| formula | symmetry | system | method | remark | result |
|---|---|---|---|---|---|
| cobalt(II) metasilicate orthopyroxene | - | - | DFT (r2SCAN) | - | shear modulus 59 GPa; Young's modulus 149 GPa |
| Sn3GeO8 | Immm | interstitial I | a hydrogen-like model (on r²SCAN's band mass) | a hydrogen-like estimate | defect's donor level, below the conduction-band bottom 0.02 eV |
| MgCd4Te5 | I-4m2 | (1110) surface | the study of adsorption in HSE06+D4 (starting from r²SCAN+rVV10's structures) | - | adsorption energy of CO by HSE06+D4 -0.51 eV |
| AlCl3 | C2/m | - | r²SCAN+rVV10 | - | exfoliation energy 12.1 meV/Å² |